First-principles data

Q: What does r2SCAN+rVV10 give for the reaction O-H* + Al(iBu)3 → O-Al(iBu)2* + isobutane (first ligand exchange) on α-cristobalite SiO2(101) with 4.9 single silanols per nm² (1.63 nm² cell)?
A: The TS bond length of the new H-C bond is 1.63 Å, the TS bond length of the new Al-O bond is 1.89 Å, the TS bond length of the scissile O-H bond is 1.12 Å, the TS bond length of the scissile Al-C bond is 2.07 Å and the imaginary wavenumber of the transition state (lower limit) is 874 1/cm.